Calculated properties

Ba$_{3}$Se$_{2}$Po(11-20) surface [P-3m1], 9.5-Å-thick slab by r2SCAN -> electron affinity 1.99 eV
InAl$_{2}$P$_{2}$Sb(100) surface [I-4m2], 8.2-Å-thick slab by r2SCAN -> electron affinity 4.04 eV
Hg$_{2}$Zn$_{3}$S$_{4}$Se(100) surface [I-4m2], 3.9-Å-thick slab by HISS+SOC -> electron affinity 3.47 eV
Ca$_{2}$CdAsBi(110) surface [Cmc2$_{1}$], 8.6-Å-thick slab by LDA -> electron affinity 2.84 eV
ScTaO4 [Pmn21], (100) surface, 7.8 Å film by rMS-RPBEl -> electron affinity 2.37 eV
sodium tin tribromide (NaSnBr₃), Cl-on-Br substitution (Cl_Br) (next to 3 Na and 3 Sn) in a sheet, 1 in 12 by PBEsol -> electron affinity 4.02 eV
ZnAlAsS(11-20) surface [R3m], 3.9-Å-thick slab by r2SCAN+rVV10 -> electron affinity 3.12 eV
HgZn$_{4}$S$_{2}$Te$_{3}$(11-20) surface [R3m], 8.3-Å-thick slab by r2SCAN -> electron affinity 3.75 eV
Hf2TiSiC4 [P3m1], (11-20) surface, 6.8 Å film by r2SCAN+D3(BJ)+SOC -> electron affinity 2.70 eV
As2O3 [C2], sheet, 1 layer by r2SCAN+D3(BJ) -> electron affinity 1.76 eV
Rb$_{2}$CdF$_{2}$Cl$_{2}$, (100)-oriented slab, thickness: approx. 9 Å, indexing: ordered cell, substitution: Cu for outermost Cd by r2SCAN -> electron affinity 4.95 eV
corundum-type In$_{2}$O$_{3}$(0001) surface [R-3c], 9.7-Å-thick slab by r2SCAN -> electron affinity 4.63 eV [experiment: In2O3 (Ia-3): electron affinity 4.5 eV]
ScSb$_{5}$Se$_{3}$Te$_{6}$ [Cm], 2D sheet, number of layers: 2 by MS1 (remark: doubtful) -> electron affinity 4.59 eV
Bi2Sb2STe5 [Cm], sheet, 1 layer by PBE0@PBE -> electron affinity 3.95 eV
Sr$_{2}$RuH$_{6}$(110) surface [Fm-3m], 5.3-Å-thick slab by TPSS -> electron affinity 1.51 eV
ZnSe [P42/mnm], (100) surface, 10.3 Å film by r2SCAN -> electron affinity 3.70 eV [experiment: ZnSe (F-43m): electron affinity 4.09 eV (approximate value)]
Ca2AuN [Cmcm], (110) surface, 10.3 Å film by HSE06+D3(BJ) -> electron affinity 2.41 eV
NaLi$_{2}$Sb(110) surface [Fm-3m], 12.0-Å-thick slab by HISS+SOC -> electron affinity 2.71 eV
Li$_{2}$PbGeSe$_{4}$(100) surface [I-42m], 10.3-Å-thick slab by HSE06 -> electron affinity 4.09 eV
RbBiF$_{6}$(11-20) surface [R-3], 3.9-Å-thick slab by r2SCAN -> electron affinity 5.83 eV
PbS$_{2}$(010) surface [Pnnm], 10.5-Å-thick slab by HSE06 -> electron affinity 3.16 eV
Cu$_{2}$CrS$_{4}$, point defect $\mathrm{V_{Cu}}^{×}$ in a sheet, 28-atom host supercell by N12-SX (remark: doubtful) -> electron affinity 5.26 eV
In2CrTeO8 [Cmmm], (010) surface, 6.9 Å film by HSE06 (remark: doubtful: this k-mesh is coarse for a metal) -> electron affinity 6.13 eV
In3AsS3 [Cm], (010) surface, 4.0 Å film by LDA (remark: doubtful) -> electron affinity 4.60 eV